Computed values

crystal  space group  case  functional  remark  result
silicon vacancy close to the interface between a SiO2 overlayer and 4H-SiC(11-20)  -  in 4H-SiC, d = 2.3 Å from interface 1, site CN = 4 (C)  HSE06  one site in one model; shallow levels aren't counted; the defect moves or rebonds away from this site; its rebonding leaves an atom further out short of a bond; a broken-symmetry spin state  thermodynamically stable charge state with EF at the 4H-SiC valence band maximum 2 e; lowest-formation-energy charge state at the 4H-SiC conduction band minimum -3 e
pristine molybdenum (110) substrate  -  C atom (bonded to 3 H and C; one of 4 alike) of intact adsorbed SiH2(NEt2)2, adsorbed at a surface density of 0.65 × 10¹⁴ per cm²  r²SCAN+rVV10  at best metastable, as a reacted form is lower  distance from C to its nearest bonded H neighbour 1.09 Å; maximum C–H bond length 1.10 Å; bond distance R(C–C) 1.52 Å; height above the topmost non-hydrogen atom of the adsorbate-free surface 3.4 Å
CH3CH2I adsorbed on Ru(0001) precovered with 4.9 I per nm²  -  1.02 nm² cell  rev-vdW-DF2  this method missed its lab check on clean surfaces  E_ads (negative if bound) -0.72 eV; coverage-induced change in adsorption energy from the clean surface (positive if weaker) 0.71 eV
single Mn atom on freestanding 1H-MoSe2 monolayer with two adjacent Se column vacancies (four Se atoms missing)  -  -  HSE06+rVV10 on r²SCAN+rVV10 geometries  the same calculation in r2SCAN+rVV10 missed its lab check  binding energy at the most stable site, relative to the free atom (positive = bound) 3.40 eV; energy relative to an adatom on the pristine sheet at its deepest site -2.72 eV
short-circuited VN(111)/wz-Al0.86B0.14N(0001)/VN(111) heterostructure with each electrode terminated by its N plane  -  monodomain ordered-alloy slab of 8 cation planes, minority cations forming zigzag chains, NaCl-structure VN strained to be commensurate with the slab  r²SCAN+rVV10  not checked against measurements; an electrode reconstructed; an interface reacted  bulk-normalized out-of-plane polarization at the film's midplane 100 %
Si(111) with one H on each top Si atom  -  etch step OH(g) → OH (on its neighbour Si and a further Si), with the surface's Si-Si parted (the first reaction of OH• near the Si-Si back bond of (*Si)2Si(OH)2; once the site has reacted with 1 H2O), lateral cell area of 1.15 nm²  HSE06-D3(BJ)//r²SCAN+rVV10  not checked against measurements; its electronic state is in doubt  energy change from the separated reactants to the product -1.68 eV
the aqueous cleavage of the Si-Si bond of Si(OH)3-SiH2F (a cluster model of silicon) by HF  -  3 further explicit waters, etchant at 1 mol/L, associative path  ωB97M-V/SMD//B3LYP-D4  this method missed its lab check  electronic energy ΔE of the prereaction complex referenced to the free reactants -34.1 kJ/mol; relative electronic energy of TS1 (Si–F formation and 2 H transfers, separated reactants taken as zero) -15.4 kJ/mol; first-intermediate (adduct) electronic energy relative to the free reactants -42.8 kJ/mol; relative electronic energy of TS2 (Si–Si scission, separated reactants = 0) 6.0 kJ/mol; ΔE_elec of INT2 (bond broken, new group on the center) vs. separated reactants -7.6 kJ/mol; ΔEel for separated reactants → TS3 (3 H transferred) -0.8 kJ/mol
amorphous InGaZnO_x (In/Ga/Zn molar ratio 1/2/1)  -  O atom (bonded to 1 Ga and 2 Zn; 2.89 Å from the defect) at an O vacancy (charge 0; the missing O was bonded to 1 In and 2 Ga; nearest metals Ga at 1.5 Å, Ga at 1.8 Å, In at 2.9 Å, In at 2.9 Å and Zn at 3.2 Å)  LAK on r²SCAN geometries  such values missed their lab check; a learned potential made the glass  oxygen-17 quadrupolar coupling C_Q 4.80 MHz
nitrogen substituting for oxygen together with added hydrogen near the amorphous Al2O3/amorphous InGaZnO4 interface  -  2.5 angstroms inside the InGaZnO4 (amorphous) from interface 1  HSE06  one site in one model; a metastable level; the glass itself may hold the carrier; the passivant doesn't stay bonded at the defect; includes a wider rearrangement of the stack; an unsure charge correction; this method missed its lab check  (+6/+5) charge transition level above the VBM of amorphous InGaZnO4 2.04 eV
Os2Al3  I4/mmm  free-standing 0.44 nm diameter [110] nanowire, 5 atoms per repeat, as Al3Os2  PBEsol on rescaled r²SCAN geometries  partly reconstructed from the ideal cut  DOS at EF 0.526 states/(eV atom)
gaseous GeH2  -  name: germylene  binary-encounter-Bethe (BEB) theory on G0W0 levels//ωB97X-D3(BJ)  this method missed its lab check  peak total electron-impact ionisation cross-section 5.17 Å²
clean Nb(110) surface after uptake of 4.3 O atoms/nm²  -  reaction H2O(g) → O(surface) + H2(g), lateral cell area of 0.92 nm²  rev-vdW-DF2//r²SCAN+rVV10  r2SCAN+rVV10 missed its lab check  average reaction energy from zero to this coverage -2.55 eV
amorphous In-Ga oxide (In:Ga = 1:5)  -  O atom (bonded to 1 In and 3 Ga; to 3 Ga without the defect; 2.93 Å from the defect) at an O vacancy holding two H (charge 0; as two H on metals; the missing O was bonded to 3 Ga; nearest metals Ga at 1.9 Å, Ga at 1.9 Å, Ga at 2.1 Å, Ga at 3.1 Å and Ga at 3.6 Å)  LAK on r²SCAN geometries  such values missed their lab check; a learned potential made the glass  oxygen-17 quadrupolar coupling C_Q 4.96 MHz
F-43m InP with [Sc_In] = 1.2×10²¹ cm⁻³ (6.25% of In sites)  -  periodically repeated neutral impurity, at the pure host's r2SCAN+rVV10 lattice constants, SOC not included  TASK on r²SCAN geometries  not checked against measurements  lowest Sc d-level centroid in the CB, E − E_VBM 2.84 eV; Ed,min − EV for the lowest Sc d level in the conduction band 2.43 eV; top of the lowest resonant Sc d band in the CB, measured from the VBM 3.87 eV; occupancy of the lowest-energy Sc d-like state in the CB 0.0 %; Sc site-projected fraction of the lowest Sc d-like CB state 52 %
baddeleyite (ZrO2)  -  platinum at the zirconium position (Pt_{Zr}), spin state with total moment 0 μB for defect charge 0 and 1 μB for defect charge -1  DD-r²SCAN  one charge is never the lowest (negative U); from an extrapolated curve; such barriers missed their lab check, and real ones can be far lower  classical thermal barrier for electron capture from the 1D configuration-coordinate model, starting charge state 0 0.20 eV
hydroxylated monoclinic (-111) HfO2 with surface densities of 2.3 × 10¹⁴ cm⁻² terminal OH, 2.3 × 10¹⁴ cm⁻² bridging OH and 2.3 × 10¹⁴ cm⁻² H2O  -  surface O atom (bonded to Hf, and to Si of the adsorbate; accepting an H bond from O; 0.3 Å below the adsorbate-free surface's top heavy atom) beside the adsorbed product of the step O-H* + SiH3(NiPr2) → O-SiH3* + HNiPr2, adsorbed at a surface density of 0.76 × 10¹⁴ per cm²  PBEsol ΔSCF on r²SCAN+rVV10 geometries  its lab check passed, but had no case like this; the product may have lower forms  binding energy Eb of the oxygen 1s level with respect to the vacuum level of the surface without adsorbates (calibrated to one measured line) 535.72 eV; O 1s binding energy shift relative to the substrate peak 0.83 eV
short-circuited Au/PbZr0.5Ti0.5O3/Au heterostructure (tetragonal P4mm film, all layers (001)-oriented)  -  16 cation planes thick, ending in (Zr,Ti)O2 below and PbO above, ordered alloy, fcc Au strained to fit the film, abrupt single-domain model, polarized away from the top interface, at the interface that the polarization points toward  r²SCAN+rVV10  not checked against measurements  Zr(film)–Au(electrode) contacts per unit interface area 12.6 per nm²; shortest distance from a film zirconium atom to an electrode gold atom 3.05 Å; average contact length d_avg from zirconium in the film to gold in the electrode 3.10 Å; Ti(film)–Au(electrode) contacts per unit interface area 12.6 per nm²; shortest distance from a film titanium atom to an electrode gold atom 3.11 Å; average contact length d_avg from titanium in the film to gold in the electrode 3.17 Å
Ti  P63/mmc, No. 194  free-standing [0001] NW (diameter 0.44 nm), periodic cell containing 4 atoms  r2SCAN  this method missed its lab check on elements' work functions; magnetic here, unlike the bulk, perhaps spuriously  work function Φ 3.40 eV
AlEt3 adsorbed on bare Pd(111)  -  coverage 0.95 per nm², reacted: split into AlC2H5 (on Pd) and 2 × C2H5 (on Pd), 2 Al-C bonds opened  vdW-DF2  the same calculation in r2SCAN+rVV10 missed its lab check; counts from the monomer, though the vapour can be largely dimers; other products may be lower  adsorption energy with surface reaction, referenced to the gas-phase molecule (exothermic negative) -2.23 eV
Pca2₁ HfO2 with 6.25% Ba on cation sites, compensated by vacancies on 3.12% of O sites  -  (111) film, -2% biaxial strain, one Hf30Ba2O62 SQS  LDA  not checked against measurements  εr^S (static, mean) 20.8; static dielectric constant perpendicular to the film plane at constant strain 22.9; mean optical dielectric constant 5.14; static dielectric constant along the long a axis at fixed strain 19.0; static dielectric tensor component ε22 at constant strain 20.7; low-frequency dielectric constant along [001], the polar axis, at constant strain 22.9
the reaction Ir(C2H4)2(Cp)* + H* → Ir(C2H4)2* + CpH* on Ir(211)  -  -  rev-vdW-DF2  this method missed its lab check; an adsorbate's ring lies on the surface, and has nearly left its metal; a lower path, on which other bonds change too, may exist; the path's real top is probably higher; only an estimate, as no saddle converged  ETS − EIS, with the reactants adsorbed separately as the initial state 1.89 eV
amorphous La2O3 network  -  reaction La-O + H2O → La-OH + H-O of one molecule with one La-O bond, local geometry of one site picked for a low-energy final state: 2.39 Å bond from the attacked La (6 O ligands) to the leaving O (bound to 3 La, angles to the bond 105° and 106°)  r²SCAN on r²SCAN+rVV10 geometries  the same calculation in r2SCAN+rVV10 missed its lab check on reaction energies; a learned potential made the glass; other bonds change too; the search is unsure in glasses with a metal; the molecule falls apart with no barrier; the attacked bond doesn't fully break  ΔEr with respect to the isolated gas molecule and the empty glass host (exothermic if < 0) -1.90 eV
decomposition of adsorbed SiHCl3 to adsorbed SiCl3 and adsorbed H on silicon-terminated C54 TiSi2(111) with 17.6 preadsorbed titanium atoms per square nanometer  -  simulation cell of 1.36 nm² in the surface plane  RPBE//rev-vdW-DF2  the program warned about an electronic state; no saddle, as the path falls straight to the products; a reactant or product has no intact minimum; further bonds break past the saddle  E_max(proposed path) − E(gas-phase reactant) 0.21 eV
amorphous InZnO_x (In/Zn = 5/1)  -  O atom (bonded to 2 In and 2 Zn; 2.80 Å from the defect) at interstitial H (charge -1; as H on metal; nearest metals In at 1.9 Å, In at 1.9 Å, In at 3.2 Å, In at 3.2 Å and In at 3.5 Å)  r2SCAN  such values missed their lab check; a learned potential made the glass; usually not the lowest form at this charge; includes a lasting rearrangement of the glass  oxygen-17 quadrupolar coupling C_Q -1.97 MHz; quadrupolar asymmetry 0.77
AlOF in amorphous form  -  ligand transfer F* + Zn(C2H5)2 → C2H5* + ZnF(C2H5), which hands C2H5 to a top Al atom (originally bonded to 4 F and 2 O), lateral cell area of 1.39 nm²  RPBE//r²SCAN+rVV10  r2SCAN+rVV10 missed its lab check on barriers; a more strongly bound state lies off this path; one site of one small amorphous model; the ligand ends on another atom; the starting site has a lower form  overall activation barrier including product desorption (maximum energy increase from any state to a subsequent one) 1.89 eV
2H-WSe2  -  hydrogen at an interstitial site complexed with tantalum at the tungsten position (H_{i}–Ta_{W}), 2H polytype, at the measured lattice, charge 0, C2v symmetry, local vibrational mode: the 2nd highest of 3  PBEsol  -  ν_harm 1365 cm^-1
α-quartz SiO2  P3221  As on Si's site next to C on O's site, net spin 0 μB at charge -1 and 1 μB at charge -2, in a metastable form at charge -1  r2SCAN  it has rearranged away from the named sites; one charge is never the lowest (negative U); the pair isn't bound at some charges; the carrier changes its orbital on the way; from an extrapolated curve; such barriers missed their lab check, and real ones can be far lower  classical thermal barrier for electron capture from the 1D configuration-coordinate model, starting charge state -1 0.38 eV; Marcus activation energy for electron capture by the defect in charge state -1 0.30 eV; nonradiative hole capture barrier in the Marcus approximation, charge state -2 before capture 1.28 eV
zinc-blende Ge0.5Si0.5  -  calcium at the germanium position (Ca_{Ge}), ordered model, q = -2, Ca relaxed off-site  HSE06 (partly with r²SCAN force constants) + T-matrix  not checked against measurements; from a small supercell, whose images affect the defect strongly; the real, disordered material conducts heat much less well  f_res,min from the phonon scattering phase shifts, sharp or broad resonance 1.9 THz
alpha-Al2O3  -  nitrogen at the oxygen position complexed with gallium at the aluminum position (N_{O}–Ga_{Al}), charge +2, spin 1/2, about C1 symmetry, nucleus: Al with 6 O at 1.84 to 2.04 Å, 2.88 Å from the atom with the most spin  HSE06  -  ²⁷Al CQ 6.29 MHz; η_EFG 0.44; integrated spin magnetization in the atom's Voronoi volume 0.008 electrons; local s-channel spin population (PAW-sphere projection) 0.002 electrons; l = 1 component of the spin population in the atom's PAW sphere 0.004 electrons; Nd↑ − Nd↓ in the atom's PAW sphere 0.002 electrons
zinc-blende InP  F-43m, No. 216  tin at the indium position complexed with oxygen at the phosphorus position (Sn_{In}–O_{P}), charge 0, C3v symmetry, local vibrational mode: the 2nd highest of 2, in a phonon gap  r2SCAN  -  KE(defect O)/KE(mode) 0.85; KE(In)/KE(mode) for In at 2.17 Å from defect O (higher ratio of 2 such atoms) 0.03; normalized kinetic energy distribution (KED) weight in the mode for a neighboring In atom 2.18 Å away from the defect's O 0.03; mode kinetic energy fraction on In at 2.17 Å from the defect O atom (lower value of 2 such neighbors) 0.03; angle between ⟨111⟩ and the displacement of the defect O atom 0 degrees
gas-phase reaction BI2CH3 + HI → BI3 + CH4  -  -  transition-state theory with Eckart tunneling on ωB97M-V//ωB97X-D3(BJ)  this method missed its lab check on rates  log₁₀[k∞(100 °C)/(cm³ molec⁻¹ s⁻¹)] -31.1; log₁₀[k∞(200 °C)/(cm³ molec⁻¹ s⁻¹)] -27.5; log₁₀[k∞(300 °C)/(cm³ molec⁻¹ s⁻¹)] -25.2; log₁₀[k∞(400 °C)/(cm³ molec⁻¹ s⁻¹)] -23.5
gaseous AuBr2  -  name: gold dibromide  PBE0-D3(BJ)//ωB97X-D3(BJ)  -  electron affinity (adiabatic) 4.10 eV